{"formula": "a-HfO2 (6.7 OH/nm²)", "case": "MoCl5 adsorbed on a full inhibitor layer of 3-hexyne (bound by hexyne + H* → C6H11*; 2.5 per nm²), supercell area 1.19 nm², p_gas = 10 Pa", "xc": "transition-state theory on optB88-vdW//r2SCAN+rVV10", "remark": "not checked against measurements; one patch of a glass that a learned potential made; the adsorbed precursor is ionized, so this holds only at about one per cell; with estimated vibrations", "log10 θeq of the intact molecule at 400 °C, neglecting reactions": -6.0}
{"formula": "an isolated pair of neutral Zr and Rh atoms", "case": "lowest electronic state found, head-on collision, by centre-of-mass energy", "xc": "scalar-relativistic MP2", "remark": "not checked against measurements", "distance of closest approach at 100 eV [Å]": 1.111, "distance of closest approach at 300 eV [Å]": 0.904, "distance of closest approach at 1000 eV [Å]": 0.675, "distance of closest approach at 3000 eV [Å]": 0.478}